First-principles data

compound	space group	system	theory	remark	cleaving energy [J m⁻²]
trigonal ordered GaTe₀.₅Se₀.₅	P3m1, No. 156	2D sheet, 1L	DFT (LDA)	-	0.16
YCI	C2/m	sheet, 1 layer	optB88-vdW	-	0.33
monoclinic NbWSe₄	Cm, No. 8	2D sheet, thickness of 2 layers	PBE+D3(BJ)	-	0.65
rhombohedral Sb₂Se₂Te	R3m, No. 160	2D sheet, thickness of 3 layers	PBE+D3(BJ)	-	0.49
hexagonal ordered In₀.₅Ga₀.₅S₀.₅Se₀.₅	P6₃mc, No. 186	2D sheet, thickness of 2 layers	rev-vdW-DF2	-	0.27
α-SnSe	Pnma	sheet, 2 layers	rVV10	-	0.53
Sn3S5Se	Cm	sheet, 2 layers	PBE+D3(BJ)	-	0.34
As2Se3	R-3m	sheet, 2 layers	PBE+D3(BJ)	-	0.43
WMoTe4	Pmn21	sheet, 1 layer	PBE+D3(BJ)	-	0.57
monoclinic ordered Hf₀.₇₅Zr₀.₂₅S₀.₂₅Se₁.₇₅	Cm, No. 8	2D sheet, 1L	PBE+D3(BJ)	-	0.43
tetragonal LiOH	P4/nmm, No. 129	2D sheet, thickness of 3 layers	MACE-MPA-0+D3(BJ) (machine-learned potential)	-	0.32
orthorhombic Sb₂Se₃	Pnma, No. 62	2D sheet, thickness of 2 layers	SevenNet-0+D3(BJ) (machine-learned potential)	-	0.50
orthorhombic Sb₂Te₃	Pnma, No. 62	2D sheet, thickness of 2 layers	PBE+D3(BJ)	-	0.55
rhombohedral NiClI	R3m, No. 160	2D sheet, thickness of 2 layers	MACE-MPA-0+D3(BJ) (machine-learned potential)	-	0.31
monoclinic WTeS	C2/m, No. 12	2D sheet, thickness of 2 layers	PET-OMat-S+D3(BJ) (machine-learned potential)	-	0.52
GaScO3	P3m1	sheet, 2 layers	PBE+D3(BJ)	-	0.93
TaWSe4	C2/m	sheet, 2 layers	optB88-vdW	-	0.43
hexagonal GaTe	P6₃/mmc, No. 194	2D sheet, thickness of 3 layers	PBEsol+D3	-	0.33
tetragonal ordered GaSb₀.₅As₀.₅	P4mm, No. 99	2D sheet, thickness of 2 layers	PBE+D3(BJ)	-	0.72
rhombohedral GeSe	-	2D sheet, thickness of 3 layers	rev-vdW-DF2	-	0.90
BiSbTe3	R3m	sheet, 2 layers	r2SCAN+rVV10	doubtful: it includes the strain energy of another functional's geometry	0.27
monoclinic TaSnSe₄	P2/m, No. 10	2D sheet, thickness of 2 layers	PBE+D3(BJ)	-	0.44
monoclinic ordered Hf₀.₅Zr₀.₅Se₂	C2/m, No. 12	2D sheet, 1L	optB88-vdW	-	0.37
monoclinic ordered SnS₁.₅Se₀.₅	C2/m, No. 12	2D sheet, 1L	PET-OMAD-S+D3(BJ) (machine-learned potential)	-	0.50